Computed values

At the r2SCAN+U level, YFeSc2O6 (Pc) shows a density of 4.75 g/cm³ and an energy above competing phases of 39 meV/atom.
According to r²SCAN, CrCoNiCuH4 (Cm) has a density of 7.10 g/cm³, an energy above competing phases of 94 meV/atom, a cohesive energy of 3.18 eV/atom and a states at Fermi level of 0.22 per eV per atom.
At the r²SCAN level, MoMn4Ru3 (P-6m2) shows a density of 9.22 g/cm³, an energy above competing phases of 123 meV/atom, a cohesive energy of 4.67 eV/atom and a states at Fermi level of 0.88 per eV per atom.
According to r²SCAN, BiOsO4 (Cmcm) has a density of 9.73 g/cm³, an energy above competing phases of 11 meV/atom and a cohesive energy of 4.85 eV/atom.
According to r2SCAN+rVV10, ScHf(CN2)2N (P63/mmc) has a density of 4.39 g/cm³, an energy above competing phases of 143 meV/atom and a cohesive energy of 6.51 eV/atom.
According to r2SCAN+rVV10, Rb8Cu5Pd7S16 (P-1) has a density of 4.39 g/cm³ and a cohesive energy of 3.75 eV/atom.
At the r2SCAN+rVV10 level, ErZrSbO5 (P2/c) shows a density of 6.95 g/cm³ and an energy above competing phases of 29 meV/atom.
According to r2SCAN+U, SrBiCoSbO6 (Pc) has a density of 7.37 g/cm³ and an energy above competing phases of 21 meV/atom.
At the r²SCAN level, Mn3PtGa2 (P-6m2) shows a density of 9.40 g/cm³, an energy above competing phases of 62 meV/atom, a cohesive energy of 3.89 eV/atom and a states at Fermi level of 0.43 per eV per atom.
At the r²SCAN level, NiIr3Sb12 (R-3) shows a density of 8.64 g/cm³, an energy above competing phases of 25 meV/atom, a cohesive energy of 3.85 eV/atom and a states at Fermi level of 0.27 per eV per atom.
According to r²SCAN, ZrMoO4 (P-42_1m) has a density of 5.81 g/cm³, an energy above competing phases of 61 meV/atom, a cohesive energy of 6.65 eV/atom and a states at Fermi level of 0.06 per eV per atom.
According to r2SCAN+U, LiNiOF (Pmmn) has a density of 4.70 g/cm³ and an energy above competing phases of 108 meV/atom.